Formula, Space group, Case, Method, Result
CoFeSi, Pnma, "(010) slab, slab thickness = 3.7 Å", PBEsol+DMFT, max. long-lived d moment (PM state) 1.854 μ_B; instantaneous d-shell moment (maximum over sites) 2.349 μ_B; quasiparticle mass enhancement 3.706
BiCs2F6, Fm-3m, "(111) slab, slab thickness = 16.1 Å", HSEsol, calculated Eg 0.00 eV
AlPd2Ba, R-3m, "neutral palladium monovacancy, simulation box of 52 atoms", r2SCAN+rVV10, DOS within ~0.4 eV of EF 0.454 states/eV per atom
Zr3Cd, Fmmm, -, SevenNet-0 (machine-learned potential), V/N 22.4 A^3/atom
Cu2Pt3, P4/m, "neutral copper monovacancy, simulation box of 30 atoms", DFT-HSE06, DOS within ~0.4 eV of EF 0.587 states/eV per atom
Mo4WNb2, Fmm2, "(100) slab, slab thickness = 7.9 Å", HISS, DOS within ~0.2 eV of EF 0.592 states/eV per atom
LiBC, P63/mmc, "(11-20) surface, 8.2 Å film", HSE06@PBE, valence band maximum below the vacuum level 4.77 eV
SnIn4, C2/m, "magnesium replacing tin, 1 in every 6 substituted", DFT-PBEsol, substitution energy E_sub -0.03 eV